Compound	System	Method	Remark	Result
uncovered (110) face of molybdenum	band of the antisymmetric Mo-B stretch of B bonded to four Mo (mixed with the antisymmetric stretch of H bonded to B and Mo; one mode per cell) at the reacting site after the step BH3 → BH2* + H*, 1.1 nm² cell	rev-vdW-DF2	the product may have lower forms	mean bond distance of the stretching bonds 2.156 angstrom
(101) surface of α-cristobalite SiO$_{2}$ with 4.9 Q³ silanols/nm²	band of the Si-O stretch of OH bonded to Si (mixed with the bend of OH bonded to Si; motion of the slab's own bonds; the higher in wavenumber of 2 such; 4 modes per cell), 1.6 nm² cell	rev-vdW-DF2	-	mean bond distance of the stretching bonds 1.644 angstrom
hydroxylated monoclinic HfO2(-111), with 2.3 terminal OH and 2.3 bridging OH per nm²	band of the symmetric C-H stretch of CH3 bonded to C (one mode per cell) at the reacting site after the step O-H* + Ru(EtCp)(dmpd) → O-Ru(EtCp)* + Hdmpd (dmpd = 2,4-dimethylpentadienyl), 1.3 nm² cell	r²SCAN+rVV10	the product may have lower forms	mean bond distance of the stretching bonds 1.094 angstrom; Cartesian interatomic force constant along the bond 29.4 eV/Å²
germanium (100)-(2×1) surface with one OH group and one hydrogen atom per dimer and the groups lined up on one side of the row	band of the Hf-N stretch of N bonded to two C and Hf (mixed with the rock of CH3 bonded to C; the highest in wavenumber of 3 such; one mode per cell) at the reacting site after the step O-H* + Hf(NEtMe)4 → O-Hf(NEtMe)3* + HNEtMe, 1.3 nm² cell	r²SCAN+rVV10	the product may have lower forms	mean bond distance of the stretching bonds 2.013 angstrom; Cartesian interatomic force constant along the bond 19.8 eV/Å²; weight of the assigned motion in the band 35 %